First-principles data

cubic Zr2MoPd in Fm-3m, cubic by DFT-PBEsol → ΔE_f -0.37 eV atom⁻¹
B4PAs2Sb in Pmm2 by DFT-PBEsol → ΔE_f 0.02 eV atom⁻¹
YGa2AlN4 in I-4 by DFT (LDA) (remark: doubtful: it includes the strain energy of another functional's geometry) → ΔE_f -1.10 eV atom⁻¹
tetragonal SrSiP in P4/nmm, tetragonal by DFT-PBEsol → ΔE_f -0.57 eV atom⁻¹
Ag2AlBO4 in I-4 by RPA@r2SCAN → ΔE_f -1.89 eV atom⁻¹
rhombohedral ordered ZnS0.5Se0.25Te0.25 in R3m, rhombohedral by vdW-DF3-opt2 → ΔE_f -0.67 eV atom⁻¹
WRu2Ni in P4/mmm by DFT-HSE06 → ΔE_f -0.03 eV atom⁻¹
CdPbO3 in R-3 by DFT (LDA) → ΔE_f -1.22 eV atom⁻¹
tetragonal Ag2LaInSi in I4mm, tetragonal by optB88-vdW → ΔE_f -0.36 eV atom⁻¹
Ti2WNi in P4/mmm by MS0 → ΔE_f -0.21 eV atom⁻¹
orthorhombic MgPb4S5 in Immm, orthorhombic by DFT-PBEsol → ΔE_f -0.71 eV atom⁻¹
tetragonal GaAlNP in P-4m2, tetragonal by DFT-r2SCAN → ΔE_f -0.60 eV atom⁻¹
rhombohedral Cd2Mg5Te7 in R3m, rhombohedral by DFT-PBEsol → ΔE_f -0.70 eV atom⁻¹
CdIn2SiO6 in R3 by rMS-RPBEl → ΔE_f -1.56 eV atom⁻¹
SrGe2S3 in P-3m1 by DFT-HSE06 → ΔE_f -0.76 eV atom⁻¹
rhombohedral TiNbMoP3 in R3, rhombohedral by PET-MAD-S 1.6 (machine-learned potential) → ΔE_f -1.04 eV atom⁻¹
tetragonal PdCuZn in I4mm, tetragonal by DFT-HSE06 (remark: doubtful: it relaxed to a cell whose proportions differ from the given one's by over 8%) → ΔE_f -0.38 eV atom⁻¹
orthorhombic Sc2HfN3 in Immm, orthorhombic by DFT-PBEsol → ΔE_f -2.09 eV atom⁻¹
rhombohedral NaAg2ScCl6 in R3, rhombohedral by r2SCAN+SOC → ΔE_f -1.65 eV atom⁻¹
monoclinic Ba2SrPbTe4 in P2/m, monoclinic by DFT-PBEsol → ΔE_f -1.41 eV atom⁻¹
Zr4Ga2CN in P-3m1 by DFT-HSE06 (remark: doubtful: it includes the strain energy of another functional's geometry) → ΔE_f -1.07 eV atom⁻¹
tetragonal Lu2RhNi in P4/mmm, tetragonal by DFT-PBEsol → ΔE_f -0.67 eV atom⁻¹
monoclinic TiGeP2O in Cc, monoclinic by DFT-r2SCAN → ΔE_f -0.81 eV atom⁻¹
monoclinic MgCd2SeTe2 in Cm, monoclinic by DFT-PBEsol → ΔE_f -0.60 eV atom⁻¹